vapor-phase BH3 addition to WOCl4 producing WH(BH2O)Cl4 by transition-state theory with Eckart tunneling on r²SCAN-D4//ωB97X-D3(BJ) (remark: not checked against measurements; may be far slower at low pressure) → log10 rate constant (cm3 molecule-1 s-1, 100 °C, high-P limit) -12.0, log10 rate constant (cm3 molecule-1 s-1, 200 °C, high-P limit) -12.2, log10 rate constant (cm3 molecule-1 s-1, 300 °C, high-P limit) -12.2, log10 rate constant (cm3 molecule-1 s-1, 400 °C, high-P limit) -12.3
the gas-phase protolysis TiF4 + (CH3)2NNH2 → Ti(CH3N(CH3)NH)F3 + HF by transition-state theory with Eckart tunneling on PW6B95-D3(BJ)//ωB97X-D3(BJ) (remark: the same calculation in ωB97M-V missed its lab check on rates) → log10 rate constant (cm3 molecule-1 s-1, 100 °C, high-P limit) -18.5, log10 rate constant (cm3 molecule-1 s-1, 200 °C, high-P limit) -17.7, log10 rate constant (cm3 molecule-1 s-1, 300 °C, high-P limit) -17.1, log10 rate constant (cm3 molecule-1 s-1, 400 °C, high-P limit) -16.7
gas-phase formation of SiCl(CH3)2(NHNH2) and CH4 from SiCl(CH3)3 and N2H4 by protonolysis by transition-state theory with Eckart tunneling on ωB97M-V//ωB97X-D3(BJ) (remark: this method missed its lab check on rates) → log10 rate constant (cm3 molecule-1 s-1, 100 °C, high-P limit) -44.6, log10 rate constant (cm3 molecule-1 s-1, 200 °C, high-P limit) -38.4, log10 rate constant (cm3 molecule-1 s-1, 300 °C, high-P limit) -34.2, log10 rate constant (cm3 molecule-1 s-1, 400 °C, high-P limit) -31.3
protolytic ligand substitution of WCl6(g) with HN(CH3)2(g) that produces W(N(CH3)2)Cl5(g) and releases HCl(g) by transition-state theory with Eckart tunneling on PBE0-D3(BJ)//ωB97X-D3(BJ) (remark: the same calculation in ωB97M-V missed its lab check on rates) → log10 rate constant (cm3 molecule-1 s-1, 100 °C, high-P limit) -24.5, log10 rate constant (cm3 molecule-1 s-1, 200 °C, high-P limit) -22.4, log10 rate constant (cm3 molecule-1 s-1, 300 °C, high-P limit) -21.0, log10 rate constant (cm3 molecule-1 s-1, 400 °C, high-P limit) -20.0